{"compound": "Mn2CoAl2B2 (manganese cobalt aluminum boride)", "space_group": "Cmmm", "system": "(100) slab, slab thickness = 5.7 Å", "method": "r2SCAN", "surface energy σ [J m⁻²]": 2.6}